formula & symmetry & system & functional & remark & result \\
\hline
amorphous InGaZnO_x (In/Ga/Zn molar ratio 3/2/1) & - & O atom (of a hydroxyl; neighbours Zn at 1.93 Å (which has 4 O), Zn at 1.94 Å (4 O); H at 0.983 Å; 0.98 Å from the defect) at interstitial H (charge +1; as a hydroxyl; nearest metals Zn at 2.4 Å, Ga at 2.5 Å, Zn at 2.5 Å, In at 2.9 Å and In at 3.1 Å) & r2SCAN with a full core hole & such values missed their lab check; a learned potential made the glass & shift in the O K-edge absorption threshold with respect to the same atom without the defect 1.27 eV; E$_{centroid}$(with defect) − E$_{centroid}$(without defect) for the same atom's O K-edge absorption 0.88 eV \\
amorphous In-Ga-Zn oxide (In:Ga:Zn = 4:1:1) & - & O atom (bonded to 2 In and 1 Zn; 2.57 Å from the defect) at an O vacancy holding one H (charge +1; as H on metal; the missing O was bonded to 3 In; nearest metals In at 2.1 Å, In at 2.2 Å, In at 2.2 Å, In at 3.0 Å and In at 3.5 Å) & DFT-r2SCAN & such values missed their lab check; a learned potential made the glass & ¹⁷O quadrupole coupling constant (C_Q) 6.42 MHz; electric field gradient asymmetry parameter 0.34 \\
[Zn(C$_{5}$H$_{7}$NO$_{4}$)(H$_{2}$O)$_{4}$] in aqueous solution & - & octahedral, singlet, ligand bound by 1 amine N and 1 carboxyl O; ligand, in any protonation state: L-glutamate & B3LYP-D4/C-PCM with 12 explicit outer waters & - & d$_{av}$(Zn–O_carboxyl) 2.100 Å; average distance from zinc to the coordinated amino nitrogen 2.138 Å; average zinc–water bond length 2.153 Å; number of hydrogen bonds donated to outer-sphere water molecules 5; count of accepted hydrogen bonds from outer-sphere water 7 \\
aluminum nitride & - & sulfur–boron defect pair (S$_{N}$–B$_{Al}$), charge 0, spin 1/2, about Cs symmetry, nucleus: S with 3 Al at 2.18 to 2.21 Å, part of the defect, 2.52 Å from the atom with the most spin & r2SCAN on HSE06 geometries & this charge is never the stable one; the isotropic part lacks core polarization & isotropic ³³S hyperfine constant 1.37 MHz; ³³S axial hyperfine coupling constant b (where A∥ = a + 2b) 0.17 MHz \\
MoCl$_{4}$F + HF → MoCl$_{3}$F$_{2}$ + HCl TS (protolysis, gas phase) & - & on the doublet surface & ωB97X-D3(BJ) & - & imaginary frequency magnitude 651 cm^-1; sum of Hirshfeld charges on the atoms of the first reactant 0.10 e; spin density summed over the first reactant's atoms 0.97 \\
O interstitial defect near the Al$_{2}$O$_{3}$–GaN(0001) interface & - & 3.8 Å into the amorphous Al2O3 from interface 1, the Ga face, (0001), of GaN against Al2O3, bonded to 2 Al + 1 Ga at charge 0, bonded to 2 Al + 1 Ga at charge -2 & DFT-r2SCAN & one site in one model; includes a wider rearrangement of the stack; the defect moves or rebonds away from this site; the same calculation in HSE06 missed its lab check & ε(0/-2) − E$_{VBM}$, GaN 0.35 eV \\
amorphous oxide of In and Zn in the atomic ratio 1:2 & - & O atom (bonded to 3 Zn; to 1 In and 3 Zn without the defect; 1.61 Å from the defect) at interstitial H (charge +1; as a hydroxyl; nearest metals Zn at 2.2 Å, In at 2.5 Å, In at 2.7 Å, Zn at 2.8 Å and Zn at 2.9 Å) & DFT-r2SCAN & not checked against measurements; a learned potential made the glass; without the cell's charged background, about 0.2 eV higher per unit of positive charge; with the core hole its sign may differ & initial-state oxygen 1s core-electron binding energy minus its mean value in the film without defects -0.44 eV; initial-state chemical shift of the O 1s XPS binding energy from the same atom's defect-free value -0.27 eV \\
hydroxylated α-cristobalite SiO$_{2}$(101) (single silanols, 4.9 OH/nm²) & - & band of the antisymmetric C-H stretch of CH3 bonded to C (2 modes per cell) at the reacting site after the step O-H* + Hf(MeCp)2Me(OMe) → O-Hf(MeCp)Me(OMe)* + MeCpH, A$_{cell}$ = 1.6 nm² & r2SCAN+rVV10 & such values missed their lab check in r2SCAN+rVV10; the product may have lower forms & ω$_{harm}$ (intensity-weighted mean) 3090 cm^-1; anharmonic wavenumber estimated from a Morse potential 2960 cm^-1; harmonic freq. (deuterated, H → D) 2288 cm^-1 \\
free-standing (101) slab of polar orthorhombic (Pca21) ZrO$_{2}$ with 8 cation layers & - & P ∥ c, in-plane lattice free to relax, areas quoted as cut, 1 OH⁻ on the positive end and 1 H⁺ on the negative end per 37 Å² cell & r2SCAN+rVV10 & not checked against measurements; rough, as the bare film leaves this phase & formation energy per pair of surface charges from the clean film and H$_{2}$O (negative when energetically favoured) -2.570 eV \\
2H-molybdenum(IV) sulfide & P6$_{3}$/mmc & carbon substitutional on sulfur, spin-polarized, total moment 0 μB at charge state 0 and 1 μB at charge state -1 & DFT-HSE06 & such barriers missed their lab check, and real ones can be far lower & classical barrier to electron trapping by the defect in charge state 0, from configuration-coordinate curves 0.10 eV; Marcus barrier for conduction-band electron capture by the 0 charge state 0.49 eV; classical hole capture barrier at charge -1 from the configuration coordinate diagram 1.32 eV; Marcus barrier for hole capture in charge state -1 0.27 eV \\
indiffusion of atomic oxygen at the nickel/silicon-terminated NiSi(010) surface & - & b < a < c setting, 1.7 O/nm², from the most stable surface site to the most stable site within 2.15 Å of the surface & RPBE + harmonic transition-state theory on rescaled rev-vdW-DF2 geometries and vibrations & not checked against measurements; a whole plane shifted sideways, so it may depend on the slab's size; a lower route may have been missed; rough, as the saddle is mainly a motion of other atoms & lg(k/s⁻¹) at 200 °C -24.8; lg(k/s⁻¹) at 300 °C -18.2; lg(k/s⁻¹) at 400 °C -13.6 \\
N DB with three Ga back bonds near the Si$_{3}$N$_{4}$/GaN interfaces on the polar faces & - & 0.8 Å into the GaN from interface 2, the N face, (000-1), of GaN against Si3N4, total charge 0, reaction: N• + H2 → N-H + H & LC-ωPBE & one path at one site in one model; not checked against measurements & ΔE$_{rxn}$ (separated reactants → separated products) -0.42 eV \\
beta-silicon nitride & - & hafnium–germanium defect pair (Hf$_{Si}$–Ge$_{Si}$), charge -1, spin 1/2, about C1 symmetry, nucleus: Ge with 4 N at 1.79 to 1.83 Å, part of the defect, 3.33 Å from the atom with the most spin & DFT-HSE06 & this charge is never the stable one; the isotropic part lacks core polarization & smallest-magnitude principal value of the ⁷³Ge hyperfine tensor 0.08 MHz; ⁷³Ge hyperfine principal value A$_{2}$ (ordered by magnitude) 0.12 MHz; principal component of A(⁷³Ge) with the largest absolute value -0.24 MHz \\
fluorine substituting for oxygen in amorphous indium zinc oxide with In:Zn = 1:3 & - & charge +1, as a fluoride ion, with F bonded to Zn at 2.01 Å, In at 2.13 Å, Zn at 2.17 Å & DFT-r2SCAN & a learned potential made the glass & harmonic wavenumber of the highest localised defect vibration (host immobilised) 420 cm^-1; AIM charge q(F) of that atom -0.79 e \\
Rh in place of one Nb atom in the top plane of the Nb(110) surface & - & - & r2SCAN+rVV10 on rescaled rev-vdW-DF2 geometries & the same calculation in rev-vdW-DF2 missed its lab check on pure metals & substitution energy E$_{sub}$ (Rh on the Nb site, elemental solid reference states) -1.24 eV; energy change on moving the impurity to this site from an equivalent site 4.6 Å below the surface 0.23 eV \\
the reaction N2H4* → 2 NH2* on Mo(110) precovered with 7.1 CO per nm² & - & 1.12 nm² cell & r2SCAN+rVV10//rev-vdW-DF2 & not checked against measurements & energy change of the surface reaction, each species adsorbed on its own -2.21 eV \\
F⁻-mediated splitting of WO$_{2}$(OH)-OWO$_{2}$OH (WO$_{3}$ model cluster) at its W–O bond under aqueous conditions & - & 2 additional explicit waters, etchant concentration 1 mol/L, via initial coordination of the entering group to the metal & ωB97M-V/SMD//B3LYP-D4 & this method missed its lab check; the metal has fewer neighbors than in many solids, so may react far more easily than its film; the metal may hold too few waters; ωB97M-V's barriers on metals are below measured ones; forms with a further bridge, which can be much lower, were left out & overall free-energy barrier ΔG‡ (25 °C, largest climb from the reactants or any earlier minimum) 37.4 kJ/mol; log10 of the Eyring rate constant per bond (s⁻¹) at 25 °C and 1 M etchant 6.2 \\
amorphous oxide of In and Zn in the atomic ratio 2:1 & - & O atom (bonded to 2 In and 2 Zn at 1.97 to 2.18 Å), non-defective cell, melt-quench realization 6 & DFT-r2SCAN & such values missed their lab check; a learned potential made the glass & ¹⁷O quadrupole coupling constant (C_Q) -2.40 MHz; electric field gradient asymmetry parameter 0.71 \\
β-Ga2O3 & C2/m & In on Ga's site next to a vacancy of O, in its lowest form at each charge & DFT-HSE06 & not checked against measurements & defect relaxation volume for q = 0 3.6 Å^3; biaxial strain coefficient of the formation energy, (001) plane, tensile strain positive, charge state q = 0 -10 meV/%; strain derivative of the defect formation energy under uniaxial tension along [100], charge state 0 -45 meV/% \\
amorphous oxide of Ga and Zn in the atomic ratio 1:5 & - & O atom (bonded to 4 Zn; 2.92 Å from the defect) (the higher in coupling of 2 such) at an O vacancy holding one H (charge +1; as H on metal; the missing O was bonded to 5 Zn; nearest metals Zn at 1.9 Å, Zn at 2.3 Å, Zn at 2.3 Å, Zn at 2.4 Å and Zn at 2.7 Å) & DFT-r2SCAN & such values missed their lab check; a learned potential made the glass & ¹⁷O quadrupole coupling constant (C_Q) -2.99 MHz; electric field gradient asymmetry parameter 0.78 \\
sublimation of 1/4 Cu$_{4}$(O$_{2}$CCF$_{3}$)$_{4}$(s) to CuC$_{2}$F$_{3}$O$_{2}$(g) & - & P21/c molecular crystal, primitive cell of 4 formula units, disorder represented by an ordered model & r2SCAN+rVV10//rev-vdW-DF2 & the same calculation in rev-vdW-DF2 missed its lab check on differences between like compounds & sublimation energy excluding zero-point and thermal contributions 292.7 kJ/mol; ΔH$_{subl}$ at 298 K (est., static energy less 2RT) 287.7 kJ/mol \\
nucleophilic cleavage by F⁻ of the Si–N bond in the SiF$_{3}$-N(SiH$_{3}$)$_{2}$ cluster model of Si3N4 in aqueous media & - & explicit solvation by 4 further H2O, 1 mol dm⁻³ etchant, associative mechanism as an alternative to the lowest route found & ωB97M-V/SMD//B3LYP-D4 & this method missed its lab check; rough, as a constrained structure stands in for a saddle; ωB97M-V's Si-N barriers are far below those from measured etch rates & overall free-energy barrier ΔG‡ (25 °C, largest climb from the reactants or any earlier minimum) 54.9 kJ/mol \\
pristine Al(100) after an uptake of 12.6 F atoms nm⁻² & - & recoil ejection of AlF from the surface, kick along the outward normal to the group AlF as a whole with ligands that it shared with its neighbours, which has 5 Al-F, 2 Al-Al and 1 F-Al bonds to the surface and whose Al lies 1.16 Å below the highest atom, 1.27 nm² cell at 0 K, one trajectory after a recoil of 13.35 eV & r2SCAN molecular dynamics & - & magnetisation integrated within the AlF group's atomic spheres at t = 72.1 fs 0.32 μB; magnetisation integrated within the AlF group's atomic spheres at t = 87.09 fs 0.31 μB; magnetisation integrated within the AlF group's atomic spheres at t = 107.18 fs 0.24 μB; magnetisation integrated within the AlF group's atomic spheres at t = 141.3 fs 0.00 μB \\
bare WC(0001), ending in W & - & ordered monolayer of the carboxylic acid C5H10O2 (R-COOH → RCOO* + ½ H2, R = butyl), packing density 5.47 molecules/nm², 2 per supercell & optB88-vdW on rev-vdW-DF2 geometries & not checked against measurements; noisy by about 0.05 eV & bare-surface work function Φ$_{0}$ 5.08 eV \\
silicon & - & selenium–aluminum defect pair (Se$_{Si}$–Al$_{Si}$), lowest-energy configuration for each charge state & DFT-HSE06 & - & relaxation volume in charge state +1 with the Fermi level at the valence band maximum 9.3 Å^3; Ω$_{rel}$ for q = +1 with E$_{F}$ at the conduction-band minimum 6.5 Å^3; dE_f/dε_∥ ((001) biaxial strain, tension positive, charge state +1, E$_{F}$ = E$_{VBM}$) -72 meV/%; strain derivative of the defect formation energy for uniaxial stress along [110] (tensile strain positive), charge state +1, E$_{F}$ at the VBM, minimum over defect orientations -38 meV/%; formation energy change per unit tensile strain under [110] uniaxial stress, highest value over orientations, q = +1, E$_{F}$ at the valence band maximum -29 meV/% \\
amorphous oxide of Ga and Zn in the atomic ratio 1:2 & - & Zn atom (bonded to 4 O at 1.94 to 2.04 Å), non-defective cell, melt-quench realization 5 & HSE06 on r2SCAN geometries & such values missed their lab check; a learned potential made the glass; the sign means little, as η is near 1 & QCC C_Q for Zn-67 14.3 MHz \\
gas-phase reaction Rh(iPr-amd)3 → Rh(iPr-amd)2 + iPr-amd & - & iPr-amd: N,N'-diisopropylacetamidinato & a collision-limit estimate on ωB97M-V//PBE0-D3(BJ) & not checked against measurements & log10 of the upper limit to the high-pressure-limit rate constant (s⁻¹) at 300 °C -1.4; log10 of the upper limit to the high-pressure-limit rate constant (s⁻¹) at 400 °C 2.3 \\
transition state of the gas-phase abstraction reaction between Al(CH$_{3}$)$_{3}$ and CF$_{3}$ to give Al(CH$_{2}$)(CH$_{3}$)$_{2}$ and CHF$_{3}$ & - & on the doublet surface & ωB97X-D3(BJ) & - & imaginary frequency magnitude 1563 cm^-1; sum of Hirshfeld charges on the atoms of the first reactant -0.02 e; spin density summed over the first reactant's atoms 0.48 \\
V_O near the a-SiO$_{2}$/a-InGaZnO$_{4}$ interface, model 2 & - & at a depth of 3.2 Å in amorphous InGaZnO$_{4}$ from interface 1 & HISS & one site in one model; one charge is only metastable; the glass itself may hold the carrier; the defect moves or rebonds away from this site; a lower state of another sort isn't counted; an unsure charge correction; a lower structure may be missing; the same calculation in HSE06 missed its lab check & (+2/+1) charge transition level above the a-InGaZnO$_{4}$ VBM 4.03 eV \\
amorphous InGaZnO_x (In/Ga/Zn molar ratio 1/3/2) & - & O atom (bonded to 1 In, 1 Ga and 2 Zn; 3.75 Å from the defect) at interstitial H (charge +1; as a hydroxyl; nearest metals Ga at 2.3 Å, Ga at 2.4 Å, Zn at 2.5 Å, Zn at 2.9 Å and Ga at 3.1 Å) & DFT-r2SCAN & such values missed their lab check; a learned potential made the glass; includes a lasting rearrangement of the glass & ¹⁷O quadrupole coupling constant (C_Q) 2.53 MHz; electric field gradient asymmetry parameter 0.62 \\
amorphous-phase HfOF$_{2}$ & - & reaction HfH* + F* + H2(g) → HfH2* + HF(g) at a top Hf atom (originally bonded to 6 F), A = 1.39 nm² per surface cell & HSE06-D3(BJ)//r2SCAN+rVV10 & not checked against measurements; one site of one small amorphous model & reaction energy ΔE for taking up the ligand 1.84 eV \\
monoclinic hafnium dioxide & - & tantalum–aluminum defect pair (Ta$_{Hf}$–Al$_{Hf}$), charge +1, spin 1/2, about C1 symmetry, nucleus: Ta with 7 O at 1.95 to 2.24 Å, part of the defect, 4.04 Å from the atom with the most spin & DD-PBE0 on HSE06 geometries & a lower, rearranged state exists & spin density integrated over the atom's Voronoi cell 0.000 electrons \\